Simulation summary

Q: What does PBE0@PBE give for Hf8O13 (space group R-3)?
A: The calculated VBM–CBM gap is 2.06 eV.

Task: estimate the B3PW91 result for InBPAs (space group R3m) (remark: doubtful: the step to a band edge, which was taken from another method's bands, may not hold here).
Answer: calculated VBM–CBM gap 1.18 eV

Task: estimate the PBEsol result for TiTa2NbC4 (space group C2/m) (uniaxially strained by +1% along [100]).
Answer: calculated VBM–CBM gap 0.00 eV

Task: estimate the HSE06 result for a 2D form of ordered In0.75Ga0.25Te (in-plane strain: +3%, biaxial).
Answer: calculated VBM–CBM gap 1.44 eV

Task: estimate the PBEsol result for palladium(II) sulfide (space group P42/m) (cell parameters taken from PdSe).
Answer: calculated VBM–CBM gap 0.00 eV
In the lab, PdS (P42/m) shows a band gap of 1.6 eV (approximate, n-type).

Task: estimate the PBE result for TlAlH4 (space group I4/mcm) (remark: doubtful: the gap is so narrow that the bands may be crossed or inverted).
Answer: calculated VBM–CBM gap 0.07 eV

Q: What does GW (G0W0@PBE) give for ordered In0.5Al0.5P (space group P-4m2) (uniaxially strained by +1% along [110])?
A: The calculated VBM–CBM gap is 2.22 eV.
As measured, In0.5Al0.5P (alloy, F-43m) has a smallest direct gap of 2.61 eV (film, 6e+17 carriers per cm³, p-type cladding layer in laser structure, photoreflectance).

Q: What does HSE03 give for Cd5S3SeTe (space group Imm2)?
A: The calculated VBM–CBM gap is 1.19 eV.

Q: What does HSE06@PBE give for niobia (space group I4/mmm)?
A: The calculated VBM–CBM gap is 2.91 eV.
When Nb2O5 (phase not stated) is measured, the band gap is 3.4 eV (approximate).

Q: What does HSE06 give for Pb4SnSe5 (space group I4/mmm)?
A: The calculated VBM–CBM gap is 0.38 eV.

Q: What does PBE+D3(BJ) give for In4PAs2Sb (space group Pmm2) (under biaxial strain of +2.4% in the (001) plane, other dimensions fixed)?
A: The calculated VBM–CBM gap is 0.00 eV.

Task: estimate the PBE0 result for MgZn2S3 (space group P3m1).
Answer: calculated VBM–CBM gap 4.15 eV

Q: What does GW (G0W0@PBE) give for BaSrHfTiO6 (space group Pmm2)?
A: The calculated VBM–CBM gap is 4.29 eV.

Q: What does PBEsol give for Ta2VC3 (space group I4/mmm) (+0.75% biaxial strain in the (001) plane)?
A: The calculated VBM–CBM gap is 0.00 eV.

Q: What does vdW-DF-cx give for WMo2N3 (space group P-3m1) (+0.8% equibiaxial strain in (0001))?
A: The calculated VBM–CBM gap is 0.00 eV.

Q: What does optB88-vdW give for a 2D form of germanium monoselenide (uniaxial ΔL/L0 = -1.6% along the in-plane direction orthogonal to a shortest lattice vector)?
A: The calculated VBM–CBM gap is 2.12 eV.